Calculated properties

polar orthorhombic (Pca21) HfO2 with Si on 6.25% of the cation sites, (001) film at -2% biaxial strain, one quasi-random Hf30Si2O64 cell, uniform polarization reversal with oxygen crossing the cation planes, through Pbcm by r2SCAN (remark: the same calculation in r2SCAN+rVV10 missed its lab check; real films switch at far lower fields) => intrinsic coercive field for forward switching, from the steepest slope of the energy path 22.1 MV/cm, ideal coercive field from the steepest point of the switching energy profile, backward 22.0 MV/cm
Hf$_{0.5}$Zr$_{0.5}$O$_{2}$:Yb (Pca2₁, 6.25% cation-site substitution, 1.56% of O sites vacant for charge balance), zero external stress, single Hf$_{15}$Zr$_{15}$Yb$_{2}$O$_{63}$ SQS cell, concerted ferroelectric switching via tetragonal geometry by PBEsol (remark: the same calculation in r2SCAN+rVV10 missed its lab check; real films switch at far lower fields) => intrinsic coercive field for forward switching, from the steepest slope of the energy path 10.3 MV/cm, ideal coercive field from the steepest point of the switching energy profile, backward 9.0 MV/cm
HfO$_{2}$:Ba (Pca2₁, 3.12% cation-site substitution, 1.56% of O sites vacant for charge balance), biaxially strained (+1%) (001) film, single Hf$_{31}$BaO$_{63}$ SQS, coherent polarization reversal through the tetragonal structure by r²SCAN+rVV10 (remark: this method missed its lab check; the tetragonal structure is no minimum here, so the path may pass by others; real films switch at far lower fields) => intrinsic coercive field for forward switching, from the steepest slope of the energy path 13.9 MV/cm, ideal coercive field from the steepest point of the switching energy profile, backward 16.4 MV/cm
HfO$_{2}$:Mg (Pca2₁, 3.12% cation-site substitution, 1.56% of O sites vacant for charge balance), (001)-oriented film at -3% epitaxial strain, biaxial, one Hf$_{31}$MgO$_{63}$ special quasirandom structure, uniform switching in which polar layers become spacers and vice versa by r2SCAN (remark: the same calculation in r2SCAN+rVV10 missed its lab check; real films switch at far lower fields) => intrinsic coercive field for forward switching, from the steepest slope of the energy path 17.5 MV/cm, ideal coercive field from the steepest point of the switching energy profile, backward 15.8 MV/cm
polar orthorhombic (Pca21) ZrO$_{2}$ with Y on 3.12% of the cation sites and Nb on 3.12% of the cation sites, no applied stress, Zr$_{30}$YNbO$_{64}$ quasirandom supercell (one configuration), homogeneous reversal via polar-spacer layer interchange by r2SCAN (remark: the same calculation in r2SCAN+rVV10 missed its lab check; another path to the same state is lower; real films switch at far lower fields) => intrinsic coercive field for forward switching, from the steepest slope of the energy path 12.3 MV/cm, ideal coercive field from the steepest point of the switching energy profile, backward 12.2 MV/cm
polar o-phase (Pca21) ZrO$_{2}$ containing uncompensated O vacancies at a site concentration of 6.25%, polarization flipped uniformly in a stress-free Zr$_{32}$O$_{60}$ cell, Pbcm route with oxygen moving to the other side of the cation planes by r2SCAN (remark: the same calculation in r2SCAN+rVV10 missed its lab check; real films switch at far lower fields) => intrinsic coercive field for forward switching, from the steepest slope of the energy path 11.7 MV/cm, ideal coercive field from the steepest point of the switching energy profile, backward 11.5 MV/cm
polar o-HfO$_{2}$ (Pca21) with 12.5% Al on the cation sublattice, 3.12% compensating vacancies on the O sublattice and sequential dopant filling of neighboring cation planes normal to the a axis, polarization flipped uniformly in a stress-free Hf$_{28}$Al$_{4}$O$_{62}$ cell, Pbcm route with oxygen moving to the other side of the cation planes by LDA (remark: the same calculation in r2SCAN+rVV10 missed its lab check; real films switch at far lower fields) => intrinsic coercive field for forward switching, from the steepest slope of the energy path 17.7 MV/cm, ideal coercive field from the steepest point of the switching energy profile, backward 12.9 MV/cm
wurtzite AlN co-doped with Zn (8.33% of cation sites) and V (4.17% of cation sites), zero stress, single Al$_{42}$Zn$_{4}$V$_{2}$N$_{48}$ SQS, homogeneous polarization switching via the nonpolar h-BN-like phase by r²SCAN+rVV10 (remark: this method missed its lab check; real films switch at far lower fields) => intrinsic coercive field for forward switching, from the steepest slope of the energy path 29.0 MV/cm, ideal coercive field from the steepest point of the switching energy profile, backward 28.8 MV/cm